First-principles data

| crystal | symmetry | functional | remark | result |
|---|---|---|---|---|
| monoclinic GaAuAg₂F₆ | No. 12 | DFT (PBEsol) | - | shear modulus (Hill average) 18.65 GPa; Young's modulus (Hill average) 50.35 GPa; Poisson's ratio (Hill average) 0.350; longitudinal speed of sound in a polycrystal 3.370 km/s; transverse speed of sound in a polycrystal 1.620 km/s |
| orthorhombic AlAg₄Au | No. 65 | EAM (force field) | doubtful: it relaxed to a cell whose proportions differ from the given one's by over 8% | shear modulus (Hill average) 32.05 GPa; Young's modulus (Hill average) 87.32 GPa; Poisson's ratio (Hill average) 0.362; longitudinal speed of sound in a polycrystal 3.709 km/s; transverse speed of sound in a polycrystal 1.724 km/s; elastic Debye temperature 225.6 K |
| orthorhombic Co₂RhNiMg₄Sb₄ | No. 23 | MACE-MPA-0 (machine-learned potential) | - | shear modulus (Hill average) 24.56 GPa; Young's modulus (Hill average) 65.82 GPa; highest zone-centre vibration of the computed cell 245.2 cm⁻¹; energy of mixing from Mg2RhCoSb2 and Mg2NiCoSb2 in the Ibam structure 7.039 meV/atom; Poisson's ratio (Hill average) 0.340; longitudinal speed of sound in a polycrystal 3.996 km/s |
| monoclinic ScSb₃Se₄Te₂ | No. 6 | SevenNet-0+D3(BJ) (machine-learned potential) | - | shear modulus (Hill average) 11.84 GPa; Young's modulus (Hill average) 32.44 GPa; Poisson's ratio (Hill average) 0.370 |